Substitutional Co on the Si site in 4H-silicon carbide (space group P6_3mc) (on the hexagonal site of Si, net spin 4 μB at charge -1 and 3 μB at charge -2) was studied in DFT (r2SCAN) (remark: the spin is unsure; such barriers missed their lab check, and real ones can be far lower), where its electron capture barrier E_b (classical, CCD, initial charge state q = -1) equals 0.66 eV, its nonradiative electron capture barrier in the Marcus approximation, charge state -1 before capture equals 0.62 eV, its classical hole trapping barrier from configuration-coordinate potential energy curves, defect charge -2 before capture equals 2.42 eV and its hole capture barrier from Marcus theory (initial charge state -2) equals 2.34 eV.
Within DFT (r2SCAN), the Al–H complex (Al_La–H_i) in hexagonal lanthanum oxide (space group P-3m1) (in its lowest form at each charge) (remark: not checked against measurements) is found to have a defect relaxation volume in charge state -1 at E_F = E_VBM of -2.3 Å^3, a charge-state -1 relaxation volume, Fermi level pinned to the conduction band edge of -2.6 Å^3, a strain derivative of the defect formation energy, dE_f/dε, for biaxial tension in the (001) plane, q = -1, E_F at the VBM of 128 meV/%, a minimum ∂E_form/∂ε over orientations, uniaxial tension along [100] with lateral relaxation, charge state -1, Fermi level at E_v of 2 meV/% and an upper limit over orientations of the formation energy vs. tensile strain slope, uniaxial stress along [100], charge -1, Fermi energy at the valence band edge of 36 meV/%.
Within DFT (r2SCAN), interstitial Ag in Ta2N (space group P-31m) (remark: not checked against measurements) is found to have a solution energy of Ag relative to bulk Ag of 7.93 eV.
Substitutional Co on the Mg site in magnesium oxide (space group Fm-3m) (charge +1, no free-carrier scattering, 1e20 defects/cm³) was studied in r²SCAN + T-matrix and Boltzmann transport (remark: this method missed its lab check on dopants that give free carriers; the defect's scattering is probably a little low), where its average defect scattering rate of 2 THz phonons from the force-constant difference alone equals 0.012 ns⁻¹, its average defect scattering rate of 3 THz phonons from the force-constant difference alone equals 0.078 ns⁻¹, its average defect scattering rate of 4 THz phonons from the force-constant difference alone equals 0.41 ns⁻¹, its average defect scattering rate of 6 THz phonons from the force-constant difference alone equals 6.1 ns⁻¹, its average defect scattering rate of 8 THz phonons from the force-constant difference alone equals 41 ns⁻¹ and its average defect scattering rate of 12 THz phonons from the force-constant difference alone equals 79 ns⁻¹.
Pb-doped, O-deficient tetragonal HfO2 (P42/nmc) with Pb on 6.25% of cation sites and compensating vacancies on 3.12% of O sites (stress-free, one quasi-random Hf30Pb2O62 cell) was studied in DFT (LDA) (remark: the same calculation in r2SCAN+rVV10 missed its lab check; the tetragonal cell is distorted, and is tetragonal only on average), where its energy difference from the polar Pca2_1 phase, E − E(Pca2_1) equals 12.9 meV per formula unit.
a freestanding (101)-oriented HfO2 thin film 8 cation layers thick, cut from the ferroelectric orthorhombic Pca2_1 phase (polar axis c, at +3% biaxial strain, with 1 × (OH⁻ added on the positive face and H⁺ added on the negative face) per 39 Å² cell) was studied in PBEsol on r²SCAN+rVV10 geometries (remark: not checked against measurements), where its specific surface energy (mean of both faces, relative to the equally strained crystal and free H2O at 0 K) equals 1.22 J/m², its energy relative to the bulk monoclinic (P21/c) phase without strain and free H2O at 0 K equals 490.7 meV per cation, its parent-crystal energy at the film's strain, referenced to the bulk monoclinic P21/c phase at zero strain equals 124.1 meV per cation and its E_ads per charge pair put on the faces of the bare film by taking up H2O (negative if favourable) equals -2.549 eV.
Within PBE0-D3(BJ)//ωB97X-D3(BJ), ion-pair production in the gas phase (e + MnBr(CO)5 → Mn(CO)5⁺ + Br⁻ + e) (remark: not checked against measurements) is found to have a reaction threshold energy from thermochemistry at 0 K of 6.98 eV.
Within r²SCAN+rVV10, a pseudomorphic Au overlayer on clean TiN(100) (2 monolayers) is found to have an E_vac − E_F of 5.37 eV, a minimum first-layer–substrate Ti distance of 2.72 Å, a Bader charge per atom in the first layer of -0.18 e, a magnitude of the Hirshfeld spin moment per top-layer atom of 0.00 μB and a d-band center (ε_d) of the topmost layer relative to E_F of -3.30 eV.
Within PBEsol on HSE06 geometries, a vacancy of Al in theta-Al2O3 (space group C2/m) (charge +2, spin 3/2, on the Al site with 4 O at a mean 1.77 Å, about C1 symmetry, nucleus: Al with 6 O at 1.85 to 2.00 Å, 1.9 Å from the atom with the most spin, mean of 2 alike) (remark: a lower, rearranged state exists; the state is in doubt; the ground state is unsure) is found to have an aluminum-27 nuclear quadrupole coupling eQV_zz/h of 3.35 MHz and a Voronoi spin population of the atom of -0.005 electrons.
Within scalar-relativistic PBE0, a neutral Zr atom interacting with a neutral Sn atom in vacuum (lowest electronic state found, relative to the separate atoms) (remark: not checked against measurements) is found to have an interaction energy at a separation of 1.3 Å of 70.45 eV, an interaction energy at a separation of 1.4 Å of 47.60 eV, an interaction energy at a separation of 1.5 Å of 31.90 eV, an interaction energy at a separation of 1.6 Å of 21.02 eV, an interaction energy at a separation of 1.8 Å of 8.584 eV and an interaction energy at a separation of 2 Å of 2.342 eV.
Within HSE06 on r²SCAN geometries, an O atom (bonded to 2 In and 1 Ga at 1.82 to 2.18 Å) in reduced-density amorphous InGaZnO4 (ρ = 5.53 g cm⁻³) (defect-free, quenched sample 4) (remark: such values missed their lab check; a learned potential made the glass) is found to have a ¹⁷O C_Q of 4.18 MHz.
A surface Ta atom (bonded to 5 N, and to Cl of the adsorbate; 0.5 Å below the adsorbate-free surface's top heavy atom) beside reacted SiMe3Cl (split into C3H9Si (on Ta) and Cl (on Ta)) on clean (100) facet of the cubic polymorph of TaN (distorted structure) (coverage 0.65 per nm²) was studied in r²SCAN ΔSCF on r²SCAN+rVV10 geometries (remark: its lab check passed, but had no case like this; the thin slab distorts; the surface is metastable, as it has a lower form; the slab is probably too thin, so it may be 0.4 eV off; other products may be lower), where its Ta 4f7/2 binding energy shift relative to the substrate peak equals 0.03 eV, its Ta 4f7/2 core-level shift excluding final-state screening, relative to the same line of the substrate equals -0.05 eV and its Ta 4f7/2 XPS shift due to final-state effects, measured from the substrate's own peak equals 0.08 eV.
Si (space group Fd-3m) (in shear on (111) along [1-10], other stresses relaxed) was studied in DFT (r2SCAN), where its strain normal to the shear plane at 21% shear strain equals 0.2 %, its strain normal to the shear plane at 24.5% shear strain equals 0.0 %, its strain normal to the shear plane at 28% shear strain equals -0.3 %, its strain normal to the shear plane at 31.5% shear strain equals -0.7 % and its strain normal to the shear plane at 35% shear strain equals -1.0 %.
gaseous MnH(CO)5 (name: pentacarbonylhydridomanganese) was studied in binary-encounter-Bethe (BEB) theory on Hartree-Fock orbitals with an ωB97M-V threshold (remark: not checked against measurements; its ionization threshold is unsure; Hartree-Fock's electronic state may differ from DFT's), where its 70 eV total electron ionisation (EI) cross-section equals 15.4 Å², its 100 eV total electron ionisation (EI) cross-section equals 16.0 Å², its 200 eV total electron ionisation (EI) cross-section equals 14.1 Å², its 500 eV total electron ionisation (EI) cross-section equals 9.02 Å² and its 1000 eV total electron ionisation (EI) cross-section equals 5.68 Å².
Within r²SCAN+rVV10//rev-vdW-DF2, the reaction Mo((CH3)3CN)2(N(CH3)2)2* → Mo((CH3)3CN)2(CH3NCH2)(N(CH3)2)* + H* on Mo(110) precovered with 9.1 NH per nm² (1.75 nm² cell) (remark: the same calculation in rev-vdW-DF2 missed its lab check on clean surfaces' barriers; it may split as it lands; the layer rearranges into a higher form than its reference, and a lower one may exist) is found to have an activation barrier relative to the adsorbed reactant of 0.40 eV.
the gas-phase reaction CrI3⁻ → CrI2 + I⁻ was studied in ωB97M-V//ωB97X-D3(BJ) (remark: not checked against measurements), where its dissociation energy at 0 K equals 2.63 eV.
Within ωB97X-D3(BJ), the gas-phase reaction HfCp2Cl2 + SiH3OSiOSiH3 → Hf(SiCl(OSiH3)2)Cp2Cl (second reactant: a molecular model of a twofold Si, which is a silylene; surface modeled: silica) is found to have a singlet TS entropy relative to isolated reactants (T = 298 K, p = 1 bar) of -195.8 J/(mol K) and a ZPE(TS) − ΣZPE(isolated reactants) for the singlet path of 3.3 kJ/mol.
the gas-phase dissociation NbCl4 → NbCl3 + Cl was studied in CCSD(T)//ωB97X-D3(BJ) (remark: not checked against measurements), where its bond dissociation energy (BDE) at 0 K equals 4.09 eV.
Within DFT (r2SCAN), wurtzite-structure AlN containing 8.33 at.% beryllium and 8.33 at.% zirconium relative to total cations (stress-free, one quasi-random Al40Be4Zr4N48 cell, single domain) (remark: not checked against measurements) is found to have an elastic constant C11 of 363 GPa, an elastic constant C12 of 138 GPa, an elastic constant C13 of 117 GPa, an elastic constant C33 of 310 GPa and an elastic constant C44 of 110 GPa.
Within DFT (PBEsol), wurtzite-structure GaN containing 33.3 at.% calcium and 16.7 at.% niobium relative to total cations (stress-free, one quasi-random Ga24Ca16Nb8N48 cell) (remark: the same calculation in r2SCAN+rVV10 missed its lab check) is found to have a high-frequency dielectric constant perpendicular to the c axis of 6.71 and a high-frequency dielectric constant parallel to the c axis of 6.79.
Within r²SCAN+rVV10, an N atom (in C4H12HfN2; bonded to 2 C and Hf; one of 2 alike) of the adsorbed product of the step N-H* + N-Hf(NMe2)3* → (N)2Hf(NMe2)2* + HNMe2 (earlier: Hf(NMe2)4 binds at N-H and loses NMe2 as HNMe2) on β-Si3N4(0001) with 6.0 NH2 and 6.0 NH per nm² (coverage 0.67 per nm²) (remark: the product may have lower forms) is found to have a shortest N–C bond length of 1.44 Å, a largest bonded N–C distance of 1.45 Å, a d(N–Hf) of 2.04 Å and a height relative to the topmost heavy atom of the surface before adsorption of 2.3 Å.
Within r²SCAN + T-matrix and Boltzmann transport, substitutional Sb on the B site in boron nitride (space group F-43m) (neutral, 1e20 defects/cm³) (remark: this method missed its lab check) is found to have a lattice contribution to the thermal conductivity at 200 K of 284 W/(m·K), a lattice contribution to the thermal conductivity at 400 K of 195 W/(m·K) and a lattice contribution to the thermal conductivity at 600 K of 181 W/(m·K).
Co on Mo's site in Mo3Si (space group Pm-3n) was studied in DFT (r2SCAN) (remark: not checked against measurements; it's magnetic in only some functionals), where its defect formation energy relative to the lowest-energy Co site at the Mo-rich limit where a native defect becomes spontaneous equals 2.05 eV, its defect formation energy relative to the lowest-energy Co site at the Si-rich limit where a native defect becomes spontaneous equals 0.00 eV and its formation energy relative to the most stable Co site, at the midpoint of the chemical potential range equals 0.10 eV.
CHC* on Si-terminated t-WSi2(112) was studied in RPBE//rev-vdW-DF2 (remark: the same calculation in rev-vdW-DF2 missed its lab check), where its E_form using CH4 gas and H2 gas as references equals 3.08 eV.